First-principles data

We ran hybrid DFT (HSE06) on a neutral Ta antisite on the Mo site (Ta_Mo) (next to 6 Se) in trigonal ordered TaMoSe2.5Te1.5 (P3m1) (simulation box of 36 atoms) and found that its D(E) averaged from about 0.4 eV below to about 0.4 eV above E_F is 0.211 states/eV per atom, its DOS spin polarization near E_F is -15.21 % and its maximum site-projected spin moment is 0.514 μ_B.
We ran MACE-MPA-0 (machine-learned potential) on hexagonal Al1 Au1 Hf1 (P-62m) and found that its C44 is 71.63 GPa, its Poisson's ratio from the Hill-averaged bulk and shear moduli is 0.346, its longitudinal acoustic velocity (polycrystalline average) is 4.264 km/s, its polycrystalline transverse sound velocity is 2.067 km/s and its Debye temperature from elastic constants is 262.6 K.
We ran DFT (r2SCAN) on tetragonal C3 Hf1 Zr2 (001) (I4/mmm) (13.9 Å thick film) and found that its surface energy σ is 1.67 J m⁻².
When a neutral N monovacancy (V_N) in triclinic N2 Zr5 (P-1) (supercell of 28 atoms, under nitrogen-rich conditions) is calculated with MACE-MPA-0 (machine-learned potential), the defect formation energy is 3.89 eV.
When monoclinic Ag5 Br2 F3 (100) (C2/m) (5.1 Å thick film) is calculated with HSEsol+SOC, the E_vac − E_CBM is 4.62 eV.
When a neutral O interstitial in Mg7In2 (P-31m) (27-atom cell) is calculated with DFT (r2SCAN), the maximum host-atom displacement Δr_max is 0.050 Å.
We ran hybrid DFT (HSE06) on a (001) thin film of Au1 Bi1 O2 (thickness t ≈ 12 Å (ordered-cell indices), As substitution at the outermost Bi sites) and found that its calculated E_g^dir is 2.599 eV.
We ran PET-OMat-S+D3(BJ) (machine-learned potential) on monoclinic N6 Sc1 Y5 (C2/m) and found that its isotropic shear modulus μ (Hill approximation) is 128.3 GPa, its VRH-averaged elastic modulus E is 306.0 GPa, its Poisson's ratio from the Hill-averaged bulk and shear moduli is 0.192, its longitudinal acoustic velocity (polycrystalline average) is 7.674 km/s, its polycrystalline transverse sound velocity is 4.737 km/s and its Debye temperature from elastic constants is 647.3 K.
We ran hybrid DFT (HSE06) on Br substituting for Cl (Br_Cl) in monoclinic Cl2 O5 Sb4 (P21/c) (1/8 substitution) and found that its ΔE_sub is 0.31 eV.
We ran EAM (force field) on orthorhombic Al1 Co2 Cu3 Ni6 (Immm) and found that its isotropic shear modulus μ (Hill approximation) is 63.10 GPa, its VRH-averaged elastic modulus E is 165.4 GPa, its highest Gamma-point phonon wavenumber of the calculated cell is 333.4 cm^-1, its ΔE_mix vs. Immm Ni6Cu5Al and Immm Ni6Co5Al is 5.737 meV/atom, its Poisson's ratio from the Hill-averaged bulk and shear moduli is 0.310 and its longitudinal acoustic velocity (polycrystalline average) is 5.266 km/s.
We ran DFT (r2SCAN) on a (11-20) thin film of As1 C2 Ge1 Zr4 (~8 Å thick, outermost Zr replaced by Ti) and found that its net magnetic moment μ is 0.09 Bohr magnetons per atom.
We ran HSEsol on the (100) face of orthorhombic dicalcium plumbide (Ca2Pb) (Pnma) (7.4 Å thick film) and found that its valence band maximum below the vacuum level is 3.06 eV.
We ran r²SCAN+rVV10 on a neutral Ni monovacancy (V_Ni) (site 2 of 2) in tetragonal Cu1 In1 Ni2 (I-4m2) (32-atom supercell, referenced to the pure elements) and found that its defect formation energy is 0.54 eV.
We ran DFT (r2SCAN) on cubic Mn1 Ti1 V1 W1 (F-43m) and found that its D(E) averaged from about 0.2 eV below to about 0.2 eV above E_F is 1.112 states/eV per atom and its Fermi velocity averaged over the Fermi surface is 3.810 10⁵ m/s.
We ran r²SCAN+rVV10 on monoclinic Cl4 F2 Sn1 Tl2 (C2/m) and found that its calculated largest energy gap near the Fermi level is 3.312 eV and its calculated ε(lowest unoccupied) − ε(highest occupied) is 3.312 eV.
When Nb2PtAl3 (R-3m) is calculated with DFT (r2SCAN), the lattice constant a is 5.181 Å, the lattice parameter c is 12.12 Å, the mass per unit volume is 8.165 g/cm3, the avg. NN distance r_NN is 2.646 Å and the mean bond length at the Nb site for 16-fold coordination is 3.026 Å.